First-principles data

transition-state theory on rev-vdW-DF2//r²SCAN+rVV10 gives the reaction O-H* + Hf(NEtMe)4 → O-Hf(NEtMe)3* + HNEtMe (Hf(NEtMe)4 = tetrakis(ethylmethylamido)hafnium) at a full inhibitor layer of aniline (bound by aniline + OH* → C6H6N* + H2O; 4.2 per nm²), less one molecule per cell, on amorphous HfO2 film surface with an areal OH density of 6.7/nm² (1.19 nm² cell, gas at 10 Pa) (remark: not checked against measurements; a surface atom is drawn up, over an unknown barrier; an unconfirmed saddle; crowded by its periodic images; one patch of a glass that a learned potential made; with estimated vibrations) a log10 of the net turnover frequency in s⁻¹ at 150 °C, neglecting competing reactions of -7.9, a log10 of the net turnover frequency in s⁻¹ at 250 °C, neglecting competing reactions of -7.2 and a log10 of the net turnover frequency in s⁻¹ at 350 °C, neglecting competing reactions of -6.7.